DFT results

interstitial H near the interface of SiO2 on GaN(1-100) (2.1 Å into the amorphous SiO2 from interface 1, bonded to 1 O at charge +1, bonded to 1 Ga at charge -1) was studied in HSE06 (remark: one site in one model; one charge is only metastable; its depth differs with its charge; this method missed its lab check), where its Fermi level position above the GaN VBM where the stable charge state changes between +1 and -1 equals 3.46 eV, its distance below the GaN CBM of the Fermi level at which charge states +1 and -1 have equal formation energy equals -0.25 eV, its E(+1/-1) − E_V, with E_V of amorphous SiO2 equals 4.42 eV and its E_C − E_t (+1/-1, a-SiO2) equals 3.05 eV.